DFT results

## monoclinic lead magnesium uranium oxide (Pb₂MgUO₆) (P2₁/c, monoclinic)
r2SCAN results
V/N: 14 A^3/atom

## Pb in Al at 110 °C
LDA results
impurity–vacancy binding energy: 0.407 eV
jump attempt frequency: 1.48 THz
decimal logarithm of the solute diffusion coefficient in square centimetres per second: -13.18

## crystal of ZnTe grown at anion share 0.2 and a temperature of 1000 °C, with phosphorus doping of 10^19.38 per cm³
HSE (33% exact exchange) defect and phase energies in mass action results
thermodynamic supersaturation: -0.163 eV

## tetragonal lithium copper chloride (LiCu₄Cl₅) (I-4, tetragonal)
HSE06 results
theoretical band gap Eg: 3.0 eV